Computed values

tetragonal IrNiTa2 in I4/mmm by r²SCAN => DOS at EF with SOC 0.64 per eV per atom, cohesive energy with SOC 6.92 eV/atom
monoclinic Hf5MnN6 in C2/m by r²SCAN => DOS at EF with SOC 0.26 per eV per atom, cohesive energy with SOC 6.88 eV/atom
hexagonal GaPtTh in P-62m by r²SCAN => DOS at EF with SOC 0.32 per eV per atom
HfZrAl2 in Amm2 by r²SCAN => DOS at EF with SOC 0.55 per eV per atom, cohesive energy with SOC 5.18 eV/atom
cubic CaMgTl2 in Fm-3m by r²SCAN => DOS at EF with SOC 0.22 per eV per atom
tetragonal Au2CdGeLi4 in P-4m2 by r²SCAN => DOS at EF with SOC 0.28 per eV per atom
rhombohedral AuBa6PdPt2 in R3 by r²SCAN => DOS at EF with SOC 0.63 per eV per atom
monoclinic Au3Sb2Sn2 in C2/m by r²SCAN+rVV10 => DOS at EF with SOC 0.37 per eV per atom
cubic Mn5W in F-43m by r²SCAN => DOS at EF with SOC 0.69 per eV per atom, cohesive energy with SOC 3.81 eV/atom
rhombohedral Au2SbY in R3m by r²SCAN => DOS at EF with SOC 0.18 per eV per atom
cubic SbSnTi6 in Pm-3 by r²SCAN => DOS at EF with SOC 1.02 per eV per atom
hexagonal Co3Ta4 in P6/mmm by r²SCAN => DOS at EF with SOC 0.98 per eV per atom, cohesive energy with SOC 6.38 eV/atom
monoclinic Ca3CuSn3 in C2/m by r²SCAN => DOS at EF with SOC 0.25 per eV per atom
tetragonal GaPt2Ti3 in P4/mmm by r²SCAN => DOS at EF with SOC 0.54 per eV per atom
tetragonal AuGa2NiTe4 in I-4 by r²SCAN+rVV10 => DOS at EF with SOC 0.21 per eV per atom
BaAg3Te3 in P63/m by r²SCAN+rVV10 => DOS at EF with SOC 0.50 per eV per atom